DFT results

Ti_Si substitution in the Mo(110)/amorphous SiO₂/Mo(110) sandwich containing 1.8 extra O per nm², 2.5 Å from the electrode's outer plane at interface 1, at a site bonded to 4 O, 8.9×10¹³ per cm² by hybrid DFT (HSE06) (remark: one site in one model; includes another atom's leaving its site; includes a wider rearrangement of the stack; only its sign was checked against measurements) → change in electron barrier height, ΔΦ_B,n (positive = higher EWF) 0.17 eV